Simulation summary

We ran PBEsol on an Au-on-Si substitution in 4H-silicon carbide (4H structure, hexagonal Si lattice site, charge-neutral, spin moment 3 μB) (remark: from a small supercell, whose images affect the defect strongly) and found that its Au–C distance to the 3 nearest C neighbors is 2.10 Å, its stretching force constant between gold and each of its 3 nearest carbon atoms is 7.5 eV/Å², its Au–C distance (4th nearest C atom) is 2.12 Å and its spring constant along the line from gold to the 4th closest carbon atom is 6.9 eV/Å².